When Sr4NiPtCu2P4 (space group Imm2) is calculated with LDA (remark: doubtful: it includes the strain energy of another functional's geometry), the energy relative to the composition-weighted average of Sr2NiCuP2 and Sr2PtCuP2 in their P-6m2 forms is -6.908 meV/atom.